DFT results

Si (Fd-3m) (in tension along [210], other stresses relaxed) was studied in r2SCAN meta-GGA, where its length of the most stretched Si–Si bond at 0% tensile strain equals 2.356 Å, its length of the most stretched Si–Si bond at 1% tensile strain equals 2.363 Å, its length of the most stretched Si–Si bond at 2.5% tensile strain equals 2.375 Å, its length of the most stretched Si–Si bond at 5% tensile strain equals 2.396 Å, its length of the most stretched Si–Si bond at 7.5% tensile strain equals 2.420 Å and its length of the most stretched Si–Si bond at 10% tensile strain equals 2.446 Å. WSi2 (I4/mmm, no. 139) (C11b structure, in hydrostatic tension) was studied in r2SCAN meta-GGA, where its length of the most stretched Si–Si bond at 0% mean linear strain equals 2.628 Å, its length of the most stretched Si–Si bond at 0.8% mean linear strain equals 2.653 Å, its length of the most stretched Si–Si bond at 2% mean linear strain equals 2.690 Å, its length of the most stretched Si–Si bond at 4% mean linear strain equals 2.755 Å, its length of the most stretched Si–Si bond at 6% mean linear strain equals 2.821 Å and its length of the most stretched Si–Si bond at 8% mean linear strain equals 2.889 Å.